Crystal, Space group, Functional, Shear modulus [GPa], Young's modulus (Y) [GPa], Poisson ratio (ν), Volumetric mass density [g/cm³], Hydrostatic bulk modulus [GPa], Universal anisotropy index (5G_V/GR + KV/KR − 6)
Ti₂V(PO₄)₃, R3̄c, r²SCAN+U, 67.0, 174, 0.30, 3.23, 143, 0.05